TeSO4 (space group Cc) by r²SCAN (remark: signs depend on the cell's orientation) → e11 -2.30 C m⁻², e12 -0.50 C m⁻², e13 -1.52 C m⁻², e15 -1.65 C m⁻², e24 -0.13 C m⁻², e26 -0.34 C m⁻²
Ca3SeO6 (space group R-3), free carriers (electrons) by HSE06 with spin–orbit coupling → Seebeck coefficient at 900 K and a carrier concentration of 1e+18 cm⁻³ -604 uV/K, Seebeck coefficient at 900 K and a carrier concentration of 1e+19 cm⁻³ -407 uV/K, Seebeck coefficient at 900 K and a carrier concentration of 1e+20 cm⁻³ -218 uV/K, Seebeck coefficient at 900 K and a carrier concentration of 1e+21 cm⁻³ -75 uV/K